Simulation summary

1. tetragonal BiGa<sub>2</sub>Sr<sub>5</sub> (space group #140): r²SCAN states at the Fermi level per eV per atom of its element (Sr 4d) 0.32, states at the Fermi level per eV per atom of its element (Ga 4s) 0.011, states at the Fermi level per eV per atom of its element (Ga 4p) 0.47, states at the Fermi level per eV per atom of its element (Bi 6s) 0.003, states at the Fermi level per eV per atom of its element (Bi 6p) 0.077